First-principles data

Crystal; Space group; System; Functional; Result
Ti2VCN2; I4mm; -; vdW-DF-cx; mean density of states in a window of roughly ±0.4 eV centred on E_F 0.472 states/eV per atom
Ti2ZnSb3; P-4m2, No. 115; neutral Sb-site vacancy (5-fold site), 24-atom cell; SOGGA; mean density of states in a window of roughly ±0.4 eV centred on E_F 0.744 states/eV per atom
Ag2Au6Sn; Immm, No. 71; -; r²SCAN; "mean density of states in a window of roughly ±0.4 eV centred on E_F 0.273 states/eV per atom; Ag8Sn–Au8Sn mixing energy (I4/mmm endmembers as reference) -47.17 meV/atom"
Sc2Pd5Al; Pbam, No. 55; substitutional La impurity at the Sc site, 1 in 8; HSE12; mean density of states in a window of roughly ±0.4 eV centred on E_F 0.360 states/eV per atom
Nb6MoSn; Pm-3; -; HSE12s; mean density of states in a window of roughly ±0.4 eV centred on E_F 0.579 states/eV per atom
NbW2MoSe8; Cm; neutral Se vacancy (site 7 of 8), 24-atom cell; rVV10; mean density of states in a window of roughly ±0.4 eV centred on E_F 0.185 states/eV per atom
Lu2Ir2O7; Fd-3m; N substituting for O (next to 4 Lu), 1 in 28; HSE; mean density of states in a window of roughly ±0.4 eV centred on E_F 0.267 states/eV per atom
Ru2B3; P63/mmc; -; SCAN+rVV10; mean density of states in a window of roughly ±0.4 eV centred on E_F 0.192 states/eV per atom